{"formula": "ordered Cd0.4Zn0.6S", "sg": "R3m", "case": "-3% biaxial strain parallel to (11-20), zero out-of-plane strain", "xc": "DFT-PBEsol", "computed Eg^dir [eV]": 1.488}
{"formula": "CuFeMnO4", "sg": "Imma", "xc": "DFT-PBE", "computed energy gap [eV]": 0.00}
{"formula": "GeSb2Se4", "case": "2D slab, strained -1% along both in-plane axes", "xc": "rev-vdW-DF2", "elastic strain energy [meV/atom]": 1.745, "average in-plane stress σ2D (+ tensile, − compressive) [N/m]": -1.225}
{"formula": "O1-nickel(IV) oxide", "sg": "P-3m1", "case": "(0001) plane strained biaxially by +0.5%", "xc": "PBE+D3(BJ)", "min. optical phonon freq. at Γ (imag. as negative) [1/cm]": 477.8}
{"formula": "RuPtInSb", "sg": "Cm", "xc": "SevenNet-l3i5 (machine-learned potential)", "remark": "without LO-TO splitting", "maximum zone-center phonon frequency (no LO-TO splitting) [1/cm]": 191}
{"formula": "Sr4Ti3O10", "sg": "I4/mmm", "case": "-1.6% uniaxial strain along [100]", "xc": "DFT-PBEsol", "mean atomic volume [A^3/atom]": 12.4}
{"formula": "Zr2Ti2Hf3Si5", "sg": "C2", "case": "at 1.5 gigapascals", "xc": "PW91", "near-Fermi-level density of states (DOS, window half-width ≈ 0.4 eV) [states/eV per atom]": 0.701}
{"formula": "In3Ga2Al3P8", "sg": "Cm", "case": "-1.5% biaxial strain in the (001) plane", "xc": "DFT-PBEsol", "hole effective mass (harmonic mean over directions) [m₀]": 0.251, "elastic strain energy [meV/atom]": 5.064, "mean in-plane stress (negative in compression) [GPa]": -2.438}
{"formula": "InAlO3", "sg": "R3m", "case": "-1% biaxial strain in the (11-20) plane", "xc": "HSE06@PBE", "computed energy gap [eV]": 3.92}
{"formula": "TiPtSe2Te2", "sg": "P-3m1", "case": "at 4 GPa", "xc": "WC", "computed energy gap [eV]": 0.00}
{"formula": "Y2Ni2SiTe", "sg": "R3m", "case": "(0001) plane strained biaxially by -3%", "xc": "DFT-r2SCAN", "computed Eg^dir [eV]": 0.479}
{"formula": "Ta2MoVC4", "sg": "C2/m", "case": "(001) plane strained biaxially by +1%", "xc": "DFT-r2SCAN", "near-Fermi-level density of states (DOS, window half-width ≈ 0.2 eV) [states/eV per atom]": 0.378, "elastic strain energy [meV/atom]": 4.307, "mean in-plane stress (negative in compression) [GPa]": 6.484}
{"formula": "CSi3", "sg": "P-4m2", "xc": "DFT (LDA)", "remark": "doubtful", "near-Fermi-level density of states (DOS, window half-width ≈ 0.2 eV) [states/eV per atom]": 0.146}
{"formula": "BaSnNb2O6", "sg": "P4/mmm", "xc": "MACE-MPA-0 (machine-learned potential)", "elastic constant C44 [GPa]": 28.46, "isotropic Poisson ratio (VRH)": 0.371, "longitudinal acoustic velocity (polycrystalline average) [km s⁻¹]": 6.170, "isotropic aggregate VS [km s⁻¹]": 2.791, "θD^el [K]": 387.6}
{"formula": "AlNbO4 (aluminium niobate)", "sg": "Pnc2", "case": "(100) plane strained biaxially by -0.75%", "xc": "DFT-PBEsol", "first-shell Al bond distance (max.) [Å]": 1.990, "strain along the (100) plane normal [%]": 0.502}
{"formula": "ordered Cd0.5Hg0.5S0.5Te0.5", "sg": "P3m1", "xc": "Stillinger-Weber (force field)", "compression modulus [GPa]": 51}